Computed values

Crystal  Case  Functional  Remark  Segregation energy from a substitutional site in bulk IrAl (negative if bound) (most stable site) [eV]
Co substituting for Ir at the Σ3 (112)[1-10] symmetric tilt grain boundary in CsCl-type IrAl  one solute atom per 0.88 nm²  r2SCAN  not checked against measurements  -0.06